DFT results

Ge, defect pair of a Li interstitial defect and In at a substitutional site, at the measured lattice, charge 0, C3v symmetry, local vibrational mode: the 2nd highest of 2, 2-fold degenerate
functional: r²SCAN
harmonic frequency: 352 cm-1
vibrational wavenumber in the harmonic approximation using a cell with 64 sites and a single k point: 350 cm-1
vibrational frequency in the harmonic approximation with lithium-6 rather than lithium-7 in the defect centre: 374 cm-1